We ran WC on Ga₄As₃N (P4̄3m, #215) (remark: doubtful: it includes the strain energy of another functional's geometry) and found that its energy of mixing from GaAs and GaN in the F-43m structure is 202.7 meV/atom.

We ran DFT-HSE06 on TiTa₃CN₃ (P4mm, #99) and found that its density of states within about 0.2 eV of the Fermi level is 0.316 states/eV per atom.

We ran rev-vdW-DF2 on CuHg2AlS4 (I-4) and found that its energy of formation is -0.61 eV/atom.

We ran DFT-PBEsol on Ni2AuZn (Cmmm) (remark: doubtful) and found that its mean Fermi velocity is 3.261 10⁵ m/s.